{"formula": "Ga₂Al₂AsP₃", "sg": "Fmm2", "xc": "r2SCAN+D3(BJ)", "remark": "doubtful: it includes the strain energy of another functional's geometry", "formation energy [eV/atom]": -0.59}
{"formula": "BaSrMn2O6", "sg": "P-6m2", "case": "no spin", "xc": "DFT (r2SCAN)", "energy relative to the ferromagnetic start [meV per Mn atom]": 1478}